DFT results

| formula | case | theory | remark | result |
|---|---|---|---|---|
| amorphous Al2O3 with 7.2 F per nm² | Ga atom (in C2H6Ga; bonded to 2 C, and to F of the surface) of reacted GaMe3 (split into C2H6Ga (on F) and CH3 (on Al)), coverage 0.90 per nm² | HSE06 ΔSCF on r2SCAN+rVV10 geometries | its lab check passed, but had no case like this; one small patch, and a learned potential made the glass; the surface is metastable, as it has a lower form; its calibration, in a metal, may not carry over; other products may be lower | binding energy E_b of the gallium 2p3/2 level with respect to the vacuum level of the surface without adsorbates (calibrated to one measured line) 1125.63 eV |
| α-cristobalite SiO2(101) with 4.9 single silanols per nm² | Ga atom (bonded to 3 F, and to O of the surface) of intact adsorbed GaF3, coverage 0.61 per nm² | HSE06 ΔSCF on r2SCAN+rVV10 geometries | its lab check passed, but had no case like this; its calibration, in a metal, may not carry over | binding energy E_b of the gallium 2p3/2 level with respect to the vacuum level of the surface without adsorbates (calibrated to one measured line) 1125.04 eV |
| clean GaAs(110) surface | surface Ga atom (bonded to 3 As, and to O of the adsorbate; 0.5 Å below the adsorbate-free surface's top heavy atom) beside intact adsorbed MeOH, coverage 0.74 per nm² | r2SCAN ΔSCF on r2SCAN+rVV10 geometries | its lab check passed, but had no case like this; its calibration, in a metal, may not carry over | binding energy E_b of the gallium 2p3/2 level with respect to the vacuum level of the surface without adsorbates (calibrated to one measured line) 1122.01 eV |
| Si(100)(2×1) with 0.5 ML OH and 0.5 ML H paired on each dimer, with OH confined to one side of the row | Ga atom (bonded to 3 C, and to O of the surface) of intact adsorbed GaEt3, coverage 0.85 per nm² | HSE06 ΔSCF on r2SCAN+rVV10 geometries | its lab check passed, but had no case like this; its calibration, in a metal, may not carry over | binding energy E_b of the gallium 2p3/2 level with respect to the vacuum level of the surface without adsorbates (calibrated to one measured line) 1120.65 eV |
| clean GaN(10-10) surface | surface Ga atom (bonded to 3 N, and to O of the adsorbate; 0.1 Å below the adsorbate-free surface's top heavy atom) beside reacted MoO2Cl2 (split into ClMoO2 (on Ga and N) and Cl (on Ga)), coverage 1.01 per nm² | r2SCAN ΔSCF on r2SCAN+rVV10 geometries | its lab check passed, but had no case like this; its calibration, in a metal, may not carry over; other products may be lower | binding energy E_b of the gallium 2p3/2 level with respect to the vacuum level of the surface without adsorbates (calibrated to one measured line) 1121.81 eV |
| bare non-crystalline InGaZnO4 | surface Ga atom (bonded to 4 O, and to Cl of the adsorbate; 2.1 Å below the adsorbate-free surface's top heavy atom) beside intact adsorbed TiCl4, coverage 0.86 per nm² | r2SCAN ΔSCF on r2SCAN+rVV10 geometries | its lab check passed, but had no case like this; one small patch, and a learned potential made the glass; its calibration, in a metal, may not carry over | binding energy E_b of the gallium 2p3/2 level with respect to the vacuum level of the surface without adsorbates (calibrated to one measured line) 1123.59 eV |
| clean TiN(100) surface | Ga atom (bonded to 3 C, and to N of the surface) of intact adsorbed GaMe3, coverage 0.86 per nm² | r2SCAN ΔSCF on r2SCAN+rVV10 geometries | its lab check passed, but had no case like this; its calibration, in a metal, may not carry over; the hole is probably overscreened in this small cell | Ga 2p3/2 core-level binding energy relative to E_F (calibrated against one experimental peak) 1117.47 eV |
| hydroxylated β-Ga2O3(010), with 5.8 terminal OH and 5.8 bridging OH per nm² | Ga atom (in C2H6Ga; bonded to 2 C, and to 2 O of the surface) of the adsorbed product of the step O-H* + GaMe3 → O-GaMe2* + CH4, coverage 0.73 per nm² | PBEsol ΔSCF on r2SCAN+rVV10 geometries | its lab check passed, but had no case like this; its calibration, in a metal, may not carry over; the product may have lower forms | binding energy E_b of the gallium 2p3/2 level with respect to the vacuum level of the surface without adsorbates (calibrated to one measured line) 1122.03 eV |
| bare NiAl(110) | Ga atom (bonded to 3 C, and to Ni and 2 Al of the surface) of intact adsorbed GaEt3, coverage 1.08 per nm² | PBEsol ΔSCF on r2SCAN+rVV10 geometries | its lab check passed, but had no case like this; its calibration, in a metal, may not carry over; at best metastable, as a reacted form is lower | Ga 2p3/2 core-level binding energy relative to E_F (calibrated against one experimental peak) 1115.95 eV |
| pristine Ir(111) | Ga atom (bonded to 3 C) of intact adsorbed GaMe3, coverage 0.98 per nm² | r2SCAN ΔSCF on r2SCAN+rVV10 geometries | its lab check passed, but had no case like this; its calibration, in a metal, may not carry over; at best metastable, as a reacted form is lower; a charge-transfer final state, so the main line may lie higher | Ga 2p3/2 core-level binding energy relative to E_F (calibrated against one experimental peak) 1117.13 eV |
| pristine Ru(0001) | Ga atom (in C2H6Ga; bonded to 2 C, and to 3 Ru of the surface) of the adsorbed product of the step GaMe3 → GaMe2* + Me*, coverage 0.99 per nm² | PBEsol ΔSCF on r2SCAN+rVV10 geometries | its lab check passed, but had no case like this; its calibration, in a metal, may not carry over; the product may have lower forms | Ga 2p3/2 core-level binding energy relative to E_F (calibrated against one experimental peak) 1116.00 eV |
| clean C54-TiSi2(001) | Ga atom (in C4H10Ga; bonded to 2 C, and to 2 Si and 2 Ti of the surface) of reacted GaEt3 (split into C4H10Ga (on Si and Ti) and C2H5 (on Si and Ti)), coverage 0.64 per nm² | r2SCAN ΔSCF on r2SCAN+rVV10 geometries | its lab check passed, but had no case like this; the thin slab distorts; the surface is metastable, as it has a lower form; its calibration, in a metal, may not carry over; other products may be lower | Ga 2p3/2 core-level binding energy relative to E_F (calibrated against one experimental peak) 1116.58 eV |
| gaseous gallium tribromide (GaBr3) | Ga atom (bonded to 3 Br), isolated molecule | RPBE ΔSCF on r2SCAN+rVV10 geometries | its lab check passed, but lacked some of these elements; its calibration, in a metal, may not carry over | vacuum-referenced Ga 2p3/2 core-level binding energy calibrated against one experimental peak 1125.43 eV |
| clean RuAl(110) surface | Ga atom (in C2H5Ga; bonded to C, and to 2 Ru and 2 Al of the surface) of reacted GaEt3 (split into C2H5Ga (on Al and Ru) and 2 × C2H5 (on Ru)), coverage 1.00 per nm² | PBEsol ΔSCF on r2SCAN+rVV10 geometries | its lab check passed, but had no case like this; its calibration, in a metal, may not carry over; other products may be lower | Ga 2p3/2 core-level binding energy relative to E_F (calibrated against one experimental peak) 1115.98 eV |
| β-Si3N4 (0001) facet functionalized with NH2 at 6.0/nm² and NH at 6.0/nm² | Ga atom (bonded to 3 Cl, and to N of the surface) of intact adsorbed GaCl3, coverage 0.67 per nm² | r2SCAN ΔSCF on r2SCAN+rVV10 geometries | its lab check passed, but had no case like this; its calibration, in a metal, may not carry over | binding energy E_b of the gallium 2p3/2 level with respect to the vacuum level of the surface without adsorbates (calibrated to one measured line) 1122.46 eV |
| hydroxyl-terminated wurtzite ZnO(0001) with bridging OH at a surface density of 5.6 nm⁻² | Ga atom (in C2H6Ga; bonded to 2 C, and to 2 O of the surface) of reacted GaMe3 (split into C2H6Ga (on O) and CH3 (on Zn)), coverage 0.92 per nm² | r2SCAN ΔSCF on r2SCAN+rVV10 geometries | its lab check passed, but had no case like this; the slab has an unscreened polarization field; the slab's own field lowers the top's lines by roughly 0.2 eV against the substrate's; its calibration, in a metal, may not carry over; other products may be lower | binding energy E_b of the gallium 2p3/2 level with respect to the vacuum level of the surface without adsorbates (calibrated to one measured line) 1120.38 eV |
| Mo(110)-(2×1)-O (θ = 1/2, 3-fold hollow sites) | Ga atom (in C2H6Ga; bonded to 2 C, and to 2 O of the surface) of reacted GaMe3 (split into C2H6Ga (on O) and CH3 (on Mo)), coverage 0.89 per nm² | PBEsol ΔSCF on r2SCAN+rVV10 geometries | its lab check passed, but had no case like this; its calibration, in a metal, may not carry over; other products may be lower | Ga 2p3/2 core-level binding energy relative to E_F (calibrated against one experimental peak) 1117.30 eV |